Task: estimate the r²SCAN+D3(BJ)+SOC result for V(P)^{0} in Ga4AlN4P (space group Imm2, orthorhombic) (50-atom cell).
Answer: DOS within ~0.4 eV of EF 0.099 states/eV per atom

Q: What does r²SCAN give for Bi(Au) in Ca2AuN (space group Cmcm, orthorhombic) (25% Bi) (remark: doubtful: the moment doesn't fit the electron count, so bands are partly filled on this k-mesh)?
A: The computed HOMO-LUMO energy gap ΔEHL is 0.000 eV.

Q: What does PET-OMAD-S (machine-learned potential) give for Ge (space group P43212)?
A: The Hill-averaged shear modulus GH is 35.13 GPa, the VRH-averaged elastic modulus E is 86.84 GPa, the elastic tensor component C11 is 129.6 GPa, the elastic tensor component C12 is 27.32 GPa, the elastic tensor component C13 is 31.23 GPa and the elastic tensor component C33 is 71.52 GPa.
Experiment gives Ge (Fd-3m) a shear modulus of 54.8 GPa and a Young's modulus of 131.6 GPa (isotropic aggregate from single-crystal elastic constants).

Task: estimate the r²SCAN+rVV10 result for Nb(W) (next to 5 S and 1 Te) in a sheet of W2S3Te (1 in 12).
Answer: computed widest band gap in the vicinity of the Fermi level 1.465 eV and computed HOMO-LUMO energy gap ΔEHL 0.000 eV

Task: estimate the HSE06 result for V(Sc)^{0} (site 2 of 2) in Sc3ZrN4 (space group Cmmm, orthorhombic) (32-atom cell, from the pure elements) (remark: doubtful: it includes the strain energy of another functional's geometry).
Answer: energy of formation 5.29 eV

Q: What does TASK give for GeSi2C3 (space group Cm, monoclinic)?
A: The computed VBM–CBM gap is 0.87 eV.

Q: What does N12 give for Cu4Si2SeS5 (space group Cm, monoclinic) (remark: doubtful: it includes the strain energy of another functional's geometry)?
A: The ΔH_mix relative to Cu2SiS3 (Cmc21) and Cu2SiSe3 (Cmc21) is 0.858 meV atom⁻¹.

Q: What does SCAN+rVV10 give for a (0001)-oriented surface of Au2Ag3 (space group R-3m, rhombohedral) (11.8 Å film)?
A: The computed VBM–CBM gap is 0.00 eV.

Task: estimate the r²SCAN result for S(Te)^{0} in Cd4S3Te (space group Pm, monoclinic) (32-atom cell).
Answer: computed widest band gap in the vicinity of the Fermi level 1.019 eV and computed HOMO-LUMO energy gap ΔEHL 1.019 eV

Task: estimate the SG4 result for a (100) slab of CaCu9Cd2 (about 8 Å thick, with Zn for the outermost Cd).
Answer: electron work function 4.37 eV

Task: estimate the GGA-PBEsol result for V(Nb)^{0} (site 1 of 2) in TaNb4C5 (space group R-3m, rhombohedral) (40-atom cell).
Answer: DOS within ~0.4 eV of EF 0.322 states/eV per atom

Task: estimate the MS-B86bl result for B(i)^{0} in HfV2P (space group Cmcm, orthorhombic) (24-atom cell).
Answer: DOS within ~0.4 eV of EF 0.517 states/eV per atom

Q: What does HISS give for Au(Co) in CoNiCuSi (space group F-43m, cubic) (1 in 8)?
A: The DOS within ~0.4 eV of EF is 0.264 states/eV per atom, the DOS spin polarization near EF is -12.48 % and the maximum spin magnetic moment on a single atom is 1.836 μ_B.

Q: What does r²SCAN give for a (010)-oriented surface of Ca2CdBi2 (space group Cmc21, orthorhombic) (17.5 Å film)?
A: The E_vac − E_CBM is 2.69 eV.

Q: What does LDA give for a 2D form of ZrTi2Sn2Se10 (space group C2/m, monoclinic) (1 layer) (remark: doubtful: it includes the strain energy of another functional's geometry)?
A: The formation enthalpy is -0.77 eV/atom.

Task: estimate the HISS+SOC result for a (11-20)-oriented surface of CdGaSbSe (space group R3m, rhombohedral) (15.1 Å film).
Answer: computed VBM–CBM gap 1.62 eV

Task: estimate the GGA-PBEsol result for the (110) surface of V2MoCr (space group Fm-3m) (6.3 Å film).
Answer: DOS within ~0.2 eV of EF 1.304 states/eV per atom

Q: What does GGA-PBEsol give for the (010) surface of MgPd3P (space group P21/m) (3.9 Å film)?
A: The electron work function is 4.50 eV.

Task: estimate the HSEsol result for a (0001) film of Ge3N4 (about 8 Å thick, with As for the outermost N).
Answer: computed VBM–CBM gap 2.00 eV

Task: estimate the vdW-DF2 result for a (110)-oriented surface of VTaNbC3 (space group I4mm, tetragonal) (6.5 Å film) (remark: doubtful: it includes the strain energy of another functional's geometry).
Answer: surface energy per unit area 1.13 J/m²

Q: What does HSE06 give for Nb(i)^{0} in Cu3NbS2Te2 (space group Cmm2, orthorhombic) (32-atom cell) (remark: doubtful)?
A: The computed widest band gap in the vicinity of the Fermi level is 0.724 eV.

Q: What does GGA-PBEsol give for Cr(Au) in auricupride (AuCu3) (1 in 8)?
A: The cell parameter a is 3.705 Å, the average distance from the dopant site to its 12 nearest neighbors is 2.583 Å and the volumetric strain based on volume per atom is -0.776 %.

Task: estimate the r²SCAN result for Al(Ag)^{0} (next to 8 Ag and 4 Al) in AgAl (space group C2/m, monoclinic) (24-atom cell, Ag-rich).
Answer: energy of formation 0.41 eV

Q: What does r²SCAN+SOC give for V(Ir)^{0} (site 1 of 2) in BaIr (space group P63/mmc, hexagonal) (32-atom cell, Ir-rich) (remark: doubtful: it includes the strain energy of another functional's geometry)?
A: The energy of formation is 1.58 eV.